DFT results

| Formula | Case | Functional | Remark | Relaxation volume for q = -1, E_F at the VBM [Å³] | V_rel (q = -1, E_F = CBM) [Å³] | Change in formation energy per unit tensile biaxial strain in the (001) plane for charge state -1 with the Fermi level at the valence band maximum [meV/%] | Strain coefficient of the formation energy for uniaxial stress along [100], tension positive, charge state q = -1, E_F = VBM [meV/%] |
|---|---|---|---|---|---|---|---|
| monoclinic hafnium dioxide | (Lu_Hf–Sn_Hf) defect complex, energetically preferred configuration in each charge state | DD-r²SCAN | not checked against measurements | 6.6 | 5.3 | -82 | -78 |